Calculated properties

ordered GaTe0.25Se0.5S0.25 in P3m1, no. 156 / PBE+D3 / effective mass of electrons: 0.11 m_e
Y2GeSiO7 in Cm, no. 8, -0.5% biaxial strain in the (010) plane / DFT (PBE) / effective mass of electrons: 0.49 m_e
ScPb2NbO6 in P4/mmm, no. 123 / mBJ (remark: doubtful) / effective mass of electrons: 0.55 m_e
4H-silicon carbide, +2.4% uniaxial strain along [1-100] / r2SCAN meta-GGA (remark: doubtful: the result may have an error that comes from the set-up or the analysis) / effective mass of electrons: 0.34 m_e; vs experiment: unstrained SiC (4H, P63mc): electron mass 0.36 m_e (300 K)
Hf3GeO8 in C2/m, no. 12 / MS2 / effective mass of electrons: 0.53 m_e
ordered Sc0.25In0.25Al0.5N in I-4, no. 82 / revTPSS / effective mass of electrons: 0.29 m_e
natrite (sodium carbonate), +1.2% biaxial strain in the (100) plane / r2SCAN meta-GGA / effective mass of electrons: 0.61 m_e
CaMg2Sb2 in P-3m1, no. 164, +2.4% uniaxial strain along [1-100] / DFT (PBEsol) / effective mass of electrons: 0.29 m_e
Na2PtH4 in I4/mmm, no. 139, -3% biaxial strain in the (100) plane / DFT (PBE) / effective mass of electrons: 0.52 m_e
ordered In1.5Al0.5O3 in R3, no. 146, -2% biaxial strain in the (10-10) plane / DFT-LDA / effective mass of electrons: 0.23 m_e
SnSrHfTiO6 in Pmm2, no. 25 / PW91 (remark: doubtful) / effective mass of electrons: 0.87 m_e
B1 silver chloride / r2SCAN+rVV10 / effective mass of electrons: 0.28 m_e; vs experiment: electron mass 0.43 m_e (polaron)
ordered Hf0.25Ti0.75O2 in Immm, no. 71, +2.4% biaxial strain in the (001) plane / DFT (PBE) (remark: doubtful) / effective mass of electrons: 1.12 m_e
Pb2SnTiO6 in P4/mmm, no. 123 / r2SCAN meta-GGA (remark: doubtful) / effective mass of electrons: 0.77 m_e
ordered Ga0.5Al0.5Sb in Cm, no. 8 / DFT (PBEsol) (remark: doubtful) / effective mass of electrons: 0.13 m_e
ordered W0.5Mo0.5SeTe in Imm2, no. 44, +3% uniaxial strain along [001] / rSCAN / effective mass of electrons: 0.57 m_e
Sn6SiO8 in P63mc / DFT (PBEsol) (remark: doubtful) / effective mass of electrons: 0.35 m_e
ordered In0.5Ga0.5AlO3 in Cm, no. 8 / DFT (PBE) / effective mass of electrons: 0.28 m_e
Li8SnO6 (octalithium stannate) in P6_3cm, no. 185 / DFT (PBEsol) / effective mass of electrons: 0.59 m_e
ZnAl6SnN8 in Pm, no. 6, -3% uniaxial strain along [010] / DFT (PBE) / effective mass of electrons: 0.27 m_e
HfWO5 in I4mm / DFT-LDA / effective mass of electrons: 0.43 m_e
La2YAl3O9 in P4/mmm, no. 123, +0.75% biaxial strain in the (001) plane / DFT (PBEsol) / effective mass of electrons: 0.51 m_e
ordered W0.25Mo0.75S0.25Se1.75, sheet, -1% biaxial strain in its plane / DFT (PBE) / effective mass of electrons: 0.60 m_e
SrHfO3 in Imma / rev-vdW-DF2 / effective mass of electrons: 0.55 m_e
ordered YTa0.5Nb0.5O4 in C2, no. 5 / DFT (PBE) / effective mass of electrons: 3.41 m_e
ordered MgSn0.5Si0.5N2 in I-4, no. 82, +3% biaxial strain in the (100) plane / DFT (PBEsol) / effective mass of electrons: 0.24 m_e
Mg2ZnO3 in P-6m2, -1% biaxial strain in the (0001) plane / DFT-LDA / effective mass of electrons: 0.29 m_e
KScSTe in Pmm2, no. 25 / revPBE (remark: doubtful) / effective mass of electrons: 4.87 m_e
HfZr2O6 in C2, no. 5, +2.4% uniaxial strain along [100] / AM05 / effective mass of electrons: 0.65 m_e
Ge2SiN4 in Pm, no. 6, +1% uniaxial strain along [010] / DFT-LDA / effective mass of electrons: 0.35 m_e
Ba2CaTeO6 in Fm-3m, at 6 GPa / DFT (PBE) / effective mass of electrons: 0.49 m_e
Ca5ZnO6 in P-6m2, +1.5% biaxial strain in the (0001) plane / r2SCAN meta-GGA / effective mass of electrons: 0.48 m_e